DFT results

When ordered Rb$_{0.5}$K$_{1.5}$NaAs (P3m1, no. 156) (-2% uniaxial strain along [11-20]) is calculated with N12-SX, the calculated minimum vertical band gap is 0.656 eV, the E(ε) − E(0) is 1.454 meV/atom and the stress along the uniaxial loading direction (positive for tension) is -0.667 GPa.
When NaInS$_{2}$ (P$\bar{3}$m1, no. 164) is calculated with r²SCAN, the low-frequency dielectric constant is 13.1.
We ran PET-MAD-S 1.6 (machine-learned potential) on Li$_{2}$HgSe (Fm$\bar{3}$m, no. 225) (remark: without LO-TO splitting) and found that its highest phonon wavenumber at q = 0 (without LO–TO splitting) is 195 1/cm.
When ordered Mo$_{3}$Ge$_{0.5}$Si$_{0.5}$ (Pm$\bar{3}$, no. 200) is calculated with r²SCAN, the E$_{form}$ is -0.24 eV/atom.
We ran HSE03 on Sn$_{2}$GePb$_{5}$ (Cmm2, no. 35) (+3% biaxial strain in the (001) plane) and found that its calculated band gap is 0.00 eV.
We ran rMS-RPBEl on Sr$_{2}$BeP$_{2}$ (Cmc2$_{1}$, no. 36) and found that its electronic DOS in a window of about ±0.2 eV centered on the Fermi energy is 0.047 states/eV per atom.
When Zn4S3Se (P-4m2) (at 16 GPa) is calculated with PET-MAD-S 1.6 (machine-learned potential), the volume is 17.4 Å³/atom.
We ran r²SCAN on ordered Cs$_{0.5}$Rb$_{1.5}$CoO$_{2}$ (Amm2, no. 38) and found that its E$_{form}$ is -1.30 eV/atom.
We ran PET-OMAD-S (machine-learned potential) on VMo$_{2}$N$_{3}$ (R32, no. 155) and found that its volume is 9.4 Å³/atom.
When Ti$_{4}$CN$_{3}$ (I4/mmm, no. 139) is calculated with r2SCAN+rVV10+SOC, the electronic DOS in a window of about ±0.2 eV centered on the Fermi energy is 0.320 states/eV per atom.
We ran r²SCAN on CdAu$_{5}$Al (P4/mmm, no. 123) and found that its volume is 18.2 Å³/atom.
We ran GGA-PBEsol on ZrTiPbN$_{2}$ (Cmcm, no. 63) (on the lattice of ZrTiPbO2) and found that its electronic DOS in a window of about ±0.2 eV centered on the Fermi energy is 0.411 states/eV per atom.
We ran PET-OMat-S (machine-learned potential) on Fe$_{2}$GeS$_{4}$ (I$\bar{4}$2m, no. 121) and found that its arithmetic mean of the Voigt and Reuss shear moduli is 19.34 GPa, its polycrystalline Young's modulus (Hill) is 48.76 GPa, its Poisson's ratio from the Hill-averaged bulk and shear moduli is 0.260, its longitudinal sound speed in the polycrystalline material is 4.119 km/s, its transverse sound velocity v$_{t}$ of the polycrystalline aggregate is 2.344 km/s and its θ$_{D}$ from the mean sound velocity is 280.9 K.
We ran rVV10 on Sn3SeS5 (R3) (-1.5% uniaxial strain along [11-20]) and found that its volume is 24.1 Å³/atom.
We ran MN15 on Ag2Al2Se3Te (C2) (-3% biaxial strain in the (001) plane, other dimensions held) and found that its calculated band gap is 3.73 eV.
When Y$_{2}$Sc$_{6}$O (Fm$\bar{3}$m, no. 225) is calculated with GGA-PBEsol, the bulk modulus is 51 GPa.